Simulation summary

When Ca$_4$Mg$_2$Co$_3$Rh [C2, no. 5] is calculated with DFT-r2SCAN, the density of states within about 0.4 eV of the Fermi energy is 0.775 states/eV per atom, the electron spin polarization in an energy window around E$_F$ is -44.72 %, the maximum local spin moment is 1.602 μ_B and the energy relative to the composition-weighted average of Ca$_2$MgRh$_2$ and Ca$_2$MgCo$_2$ in their Immm forms is -2.042 meV atom⁻¹.